* amorphous SiO₂ surface bearing 4.1 OH groups per nm², bis(ethylcyclopentadienyl)ruthenium adsorbed on a full inhibitor layer of acetylacetone (enol) (bound by Hacac → C5H7O2* + H*; 0.7 per nm²), 1.45 nm² surface unit cell, gas-phase pressure of 10 Pa: transition-state theory on r2SCAN+rVV10 (remark: not checked against measurements; one patch of a glass that a learned potential made; the slab has a lower form; with estimated vibrations) base-10 logarithm of the equilibrium fractional coverage of the intact adsorbate at 250 °C, without reactions -5.0
* clean ruthenium (0001) surface, (ethylcyclopentadienyl)(pyrrolyl)ruthenium adsorbed, 1.01 nm² surface unit cell, gas-phase pressure of 10 Pa: transition-state theory on r2SCAN+rVV10 (remark: crowded by its periodic images; the adsorbed molecule has a nearly broken bond) base-10 logarithm of the equilibrium fractional coverage of the intact adsorbate at 250 °C, without reactions 0.0